DFT results

Calculations on off-center C on Al's site in CuAl2 (I4/mcm) with PBEsol + defect scattering theory (remark: not checked against measurements) yield an average residual resistivity per at.% over crystal directions, dilute limit of 9.92 μΩ cm per at.%. Calculations on a C atom (bonded to 4 C) of intact adsorbed tBuCOOH on clean (111) surface of copper (surface coverage 1.14 nm⁻²) with r²SCAN ΔSCF on r²SCAN+rVV10 geometries (remark: not checked against measurements) yield an initial-state part of the C 1s shift (relative to C bonded to 4 C in gaseous tBuCOOH, after adding the adsorbate-free surface's work function) of 1.04 eV. With ωB97M-V//ωB97X-D3(BJ), we obtain for the product complex of the gas-phase ligand exchange AlCl3 + Al(N(CH3)2)3 → Al(N(CH3)2)Cl2 + Al(N(CH3)2)2Cl (singlet spin state) (remark: not checked against measurements) a 298 K enthalpy referenced to the isolated reactants of -297.3 kJ/mol. Calculations on H$_{2}$O* on PhEt-covered Ru(0001) (1.3 PhEt nm⁻²) (1.59 nm² cell, PhEt: ethylbenzene) with rev-vdW-DF2 (remark: this method missed its lab check on clean surfaces; the clean surface's cell may differ in width) yield a change in adsorption energy relative to the clean surface (positive = weaker binding) of 0.07 eV. Calculations on a Si DB backed by three O atoms near the Si$_{0.75}$Ge$_{0.25}$(110)/SiO$_{2}$ interface, Si$_{0.75}$Ge$_{0.25}$ strained to Si (4.3 Å into the amorphous SiO2 from interface 2, total charge 0, reaction: Si• + NH3 → Si-NH2 + H) with r²SCAN+rVV10 (remark: one path at one site in one model; the bonds that change differ from those named; an end point may not be fully relaxed; not checked against measurements) yield an apparent activation energy relative to the separated neutral dangling bond and gas-phase NH$_{3}$ of -0.15 eV. With HSE06 on r²SCAN geometries, we obtain for InP (No. 216) (tensile axis ∥ [111], all other σ$_{ij}$ = 0) (remark: on a coarse k-mesh that may miss the band edges) a band gap at the r2SCAN maximum stress of 0.19 eV. With ωB97X-D3(BJ), we obtain for gaseous [TaF5]2 (name: tantalum pentafluoride dimer) a R_Ta–Ta of 3.393 Å and a smallest Ta–F separation of 1.840 Å. Calculations on NH$_{3}$-induced splitting of SiF$_{3}$-OSi(OH)$_{3}$ (SiO$_{2}$ model cluster) at its Si–O bond under aqueous conditions (microsolvated by 3 extra waters, 1 mol/L etchant, associative route) with r²SCAN-D4/SMD//B3LYP-D4 (remark: this method missed its lab check) yield a Δ‡G at 25 °C (greatest increase from the reactants or any preceding local minimum, counting those off the path) of 73.2 kJ/mol and a log10 of the Eyring rate constant per bond (s⁻¹) at 25 °C and 1 M etchant of 0.0. With scalar-relativistic r²SCAN, we obtain for an isolated Be⁰–Fe⁰ atom pair (lowest electronic state obtained, classical binary collision, repulsive part of the potential only, iron on beryllium at rest, incident energy in the lab frame) (remark: not checked against measurements) a nuclear stopping power per unit atomic number density at 720 eV of 280 eV Å², a nuclear stopping power per unit atomic number density at 2159 eV of 454 eV Å², a nuclear stopping power per unit atomic number density at 7197 eV of 631 eV Å² and a nuclear stopping power per unit atomic number density at 21590 eV of 748 eV Å². Calculations on the reaction 1/2 [Ta(CH3O)5]2(g) + 5 Al(C2H5)3(g) → Ta(s) + 5 Al(C2H5)2(CH3O)(g) + 5/2 C2H4(g) + 5/2 C2H6(g) with optB88-vdW//rev-vdW-DF2 (remark: this method missed its lab check, putting depositions too far uphill) yield an electronic energy change of the reaction, ΔE of 0.86 eV, a Gibbs free energy of reaction at 200 °C and 1 bar partial pressure of each gas of -2.52 eV, a Gibbs free energy of reaction at 300 °C and 1 bar partial pressure of each gas of -3.20 eV and a Gibbs free energy of reaction at 400 °C and 1 bar partial pressure of each gas of -3.85 eV. Calculations on VF$_{3}$(H$_{2}$O)$_{3}$⁻ (aq) (geometry: octahedral, multiplicity: 4) with B3LYP-D4/C-PCM with no outer waters yield a d(O–H) of the most positively charged hydrogen of 0.971 Å, a zero point energy E$_{ZP}$ of 200.4 kJ/mol and a coordination number of V of 6. With rev-vdW-DF2, we obtain for an ordered monolayer of the sulfonic acid C12H26O3S (R-SO3H → RSO3* + ½ H2, R = dodecyl) on bare TiN(100) (4.48 molecules per nm², 2 per cell) a number of gauche defects in the chains of 0 per cell, an average number of bonds formed with the substrate of 2 per molecule and an avg. bond length, adsorbate O to substrate Ti of 2.08 Å. With HSE06-D3//r²SCAN+rVV10, we obtain for AlMe2Cl adsorbed on chlorinated monoclinic HfO2(-111), with 2.3 terminal Cl and 6.9 bridging Cl per nm² (undissociated, 0.76 molecules/nm²) (remark: not checked against measurements) an adsorption energy referenced to half a gas-phase [AlMe2Cl]2 molecule of -0.23 eV. Calculations on the reaction of adsorbed cyclo[C(CHCH)CHCHCHCH] with adsorbed O to adsorbed cyclo[C(CHC)CHCHCHCH] and OH on Ir(111) with harmonic transition-state theory on RPBE//rev-vdW-DF2 yield a log10 of the forward rate constant in s⁻¹ at 200 °C, per site at unit coverages of -0.3, a log10 of the forward rate constant in s⁻¹ at 300 °C, per site at unit coverages of 2.1, a log10 of the forward rate constant in s⁻¹ at 400 °C, per site at unit coverages of 3.8 and a base-10 logarithm of the per-site reverse rate constant in s⁻¹ at 300 °C and unit coverages of 4.2. Calculations on a surface Zn atom (bonded to H and 3 O; 1.6 Å below the adsorbate-free surface's top heavy atom) beside intact adsorbed SiH3(NiPr2) on pristine surface of amorphous InGaZnO$_{4}$ (surface coverage 0.86 nm⁻²) with r²SCAN on r²SCAN+rVV10 geometries (remark: one small patch, and a learned potential made the glass; partly dissociated, with a bond stretched by over 18%; at best metastable, as a reacted form is lower; a bond of the surface opens) yield an initial-state Bader charge of Zn (no core hole) of 1.18 e and a net Bader charge of the core-ionized zinc atom, core-hole charge included of 1.75 e. Calculations on single Ag atom on freestanding pristine monolayer 1T-SnS$_{2}$ with HSE06+rVV10 on r²SCAN+rVV10 geometries (remark: not checked against measurements) yield a through-plane migration barrier across the sheet from the landing site of 2.86 eV.